Computed values

compound  case  theory  remark  result
bare, unpassivated (0001) surface of the α polymorph of Al2O3  C atom (bonded to 2 F and 2 C; one of 4 alike) of intact adsorbed octafluorocyclobutane, coverage 0.73 per nm²  r²SCAN+rVV10  -  smallest bonded C–F distance 1.33 angstrom; longest C-F bond distance 1.34 angstrom; length of the C–C bond 1.57 angstrom; height along the surface normal, measured from the adsorbate-free slab's topmost heavy atom 4.5 angstrom
clean monoclinic HfO2(-111) surface  C atom (bonded to 3 F and C; one of 2 alike) of intact adsorbed hexafluoroacetylacetone (enol), coverage 0.76 per nm²  r²SCAN+rVV10  at best metastable, as a reacted form is lower  smallest bonded C–F distance 1.34 angstrom; longest C-F bond distance 1.35 angstrom; length of the C–C bond 1.55 angstrom; height along the surface normal, measured from the adsorbate-free slab's topmost heavy atom 2.1 angstrom
amorphous SiO2 with 4.1 Si-CH3 per nm²  C atom (in a molecule with no bond to the surface; bonded to 3 F and C; one of 2 alike) of intact adsorbed hexafluoroacetylacetone (enol), coverage 0.69 per nm²  r²SCAN+rVV10  one small patch, and a learned potential made the glass; at best metastable, as a reacted form is lower  smallest bonded C–F distance 1.32 angstrom; longest C-F bond distance 1.35 angstrom; length of the C–C bond 1.54 angstrom; height along the surface normal, measured from the adsorbate-free slab's topmost heavy atom 0.7 angstrom
a-InGaZnO4 with OH coverage of 6.9 nm⁻²  C atom (bonded to 2 F, and to O and Ga of the surface) of intact adsorbed CF2, coverage 0.86 per nm²  r²SCAN+rVV10  one small patch, and a learned potential made the glass; the surface is metastable, as it has a lower form; a bond of the surface opens  smallest bonded C–F distance 1.38 angstrom; longest C-F bond distance 1.40 angstrom; C(adsorbate)-O(surface) bond distance 1.38 angstrom; C(adsorbate)-Ga(surface) bond distance 2.01 angstrom; height along the surface normal, measured from the adsorbate-free slab's topmost heavy atom 0.4 angstrom